GdAgCu4 (F-43m): theory against experiment

### Lattice constant a
| source | value | notes |
|---|---|---|
| DFT (PBEsol) | 7.053 Å | calculated |
| expt. | 7.163 Å | AuBe5 type, powder, X-ray diffraction |